Computed values

[r²SCAN+U] AcGeMoO₆ in P312, no. 149: volume per atom = 13.7 Å^3/atom
[DFT (r2SCAN)] Ti₆CN in P3̄1c, no. 163 (remark: metallic, and in good metals electrons carry most of the heat): carrier thermal conductivity at room temperature according to the Wiedemann–Franz law = 3.0 W m⁻¹ K⁻¹, B/G ratio = 3.16, longitudinal sound velocity vL = 6.99 km s⁻¹, shear wave velocity = 3.30 km s⁻¹, average sound velocity = 3.71 km s⁻¹, Debye temperature TD = 457 K, minimum lattice thermal conductivity = 1.3 W m⁻¹ K⁻¹